First-principles data

Ni5(SeO3)4Br2 [P-1, #2] / r²SCAN+U / largest atom-resolved magnetic moment 1.69 μ_B / magnetisation μ0M 0.00 T / energy of the lowest non-ferromagnetic order relative to the ferromagnetic state -9 meV per magnetic atom
MgSb2O6 [Pbcn, #60] / r2SCAN meta-GGA / compression modulus 144 GPa
NaBiSe2 [R-3m, #166] / r²SCANh / calculated min. direct gap 2.04 eV / calculated band gap including spin-orbit coupling 1.27 eV / density 6.05 g cm⁻³ / energy relative to the most stable decomposition products -71 meV atom⁻¹; vs lab value: NaBiSe2 (NaCl type, disordered cations, Fm-3m): density = 6.4 g/cm³ (powder, pycnometer)
Ni2B(001) surface [I4/mcm, #140] / r2SCAN meta-GGA (remark: on (001), with the saddle 0.51 eV below the gas) / H2S dissociation barrier starting from the gas-phase molecule at the r2SCAN level 0.00 eV